{"compound": "Tl2HgInO4", "space_group": "P4/mmm", "method": "r²SCAN, from the optical spectrum", "intraband plasma frequency [eV]": 5.15}
{"compound": "CsAg3Hg2SnAs4Se12", "space_group": "P-42c", "method": "HSE", "computed band gap [eV]": 1.87}